Simulation summary

## cubic ZrAuAl (space group F-43m, #216), under biaxial strain of -1% in the (001) plane
EAM (force field) results
volume: 22.7 Å³ per atom

## monoclinic Cd2I3Cl3 (space group C2, #5), under biaxial strain of +2% in the (001) plane
DFT (PBEsol) results
volume: 43.2 Å³ per atom